r2SCAN + one-dimensional multiphonon theory with HSE06 coupling run on corundum (aluminium oxide), Fe interstitial, net spin 0 μB at charge +2 and 1 μB at charge +1, in a metastable form at charge +1 (remark: the spin is unsure; a lower electronic state was found; a real capture probably passes through an excited state; from an extrapolated curve; other routes probably dominate; depends on where the coupling is taken; such values missed their lab check badly, and real capture can be far faster) finished: direct nonradiative multiphonon electron capture cross section at T = 300 K, initial charge state +2 = 6.1e-16 cm²
DD-r2SCAN + one-dimensional multiphonon theory with HSE06 coupling run on rutile SnO2 (P42/mnm), Ru on Sn's site, net spin 3 μB at charge +1 and 2 μB at charge 0 (remark: other routes probably dominate; depends on where the coupling is taken; such values missed their lab check badly, and real capture can be far faster) finished: σp(T = 300 K) for direct multiphonon capture of a hole at a defect of charge 0 = 8.9e-22 cm²
r2SCAN + one-dimensional multiphonon theory with HSE06 coupling run on sphalerite-type cadmium(II) telluride, Ti replacing Cd, net spin 1 μB at charge +1 and 2 μB at charge 0 (remark: other routes probably dominate; such values missed their lab check badly, and real capture can be far faster) finished: direct nonradiative multiphonon electron capture cross section at T = 300 K, initial charge state +1 = 1.1e-17 cm²
HISS + one-dimensional multiphonon theory with HSE06 coupling run on C (Fd-3m), interstitial C, net spin 1 μB at charge -1 and 0 μB at charge -2, in a metastable form at charge -2 (remark: one charge would lose its carrier to a band; such values missed their lab check badly, and real capture can be far faster) finished: direct nonradiative multiphonon electron capture cross section at T = 300 K, initial charge state -1 = 7.4e-20 cm²
DD-r2SCAN + one-dimensional multiphonon theory with HSE06 coupling run on elemental silicon-I, substitutional Bi atom paired with a C interstitial, net spin 1 μB at charge 0 and 0 μB at charge -1 (remark: other routes probably dominate; such values missed their lab check badly, and real capture can be far faster) finished: direct nonradiative multiphonon electron capture cross section at T = 300 K, initial charge state 0 = 6.7e-17 cm²
HISS + one-dimensional multiphonon theory with HSE06 coupling run on indium gallium zinc oxide (P2/m, no. 10), N replacing O paired with a Zn antisite on the Ga site, with its cations ordered, on the O site with 2 Ga + 2 Zn neighbours at a mean 1.99 Å, net spin 2 μB at charge +2 and 1 μB at charge +1, in a metastable form at charge +2 (remark: one charge is never the lowest (negative U); other routes probably dominate; such values missed their lab check badly, and real capture can be far faster) finished: direct nonradiative multiphonon electron capture cross section at T = 300 K, initial charge state +2 = 3.6e-16 cm², σp(T = 300 K) for direct multiphonon capture of a hole at a defect of charge +1 = 1e-19 cm²
r2SCAN + one-dimensional multiphonon theory with HSE06 coupling run on bixbyite indium sesquioxide (Ia-3, no. 206), N replacing O paired with a H interstitial, net spin 1 μB at charge +3 and 0 μB at charge +2, in a metastable form at charge +2 (remark: it has rearranged away from the named sites; one charge is never the lowest (negative U); the pair isn't bound at some charges; other routes probably dominate; such values missed their lab check badly, and real capture can be far faster) finished: direct nonradiative multiphonon electron capture cross section at T = 300 K, initial charge state +3 = 7.2e-15 cm²
r2SCAN + one-dimensional multiphonon theory with HSE06 coupling run on wurtzite aluminium nitride, Ge replacing Al paired with a N monovacancy, net spin 0 μB at charge +2 and 1 μB at charge +1 (remark: from an extrapolated curve; other routes probably dominate; such values missed their lab check badly, and real capture can be far faster) finished: direct nonradiative multiphonon electron capture cross section at T = 300 K, initial charge state +2 = 1.8e-19 cm²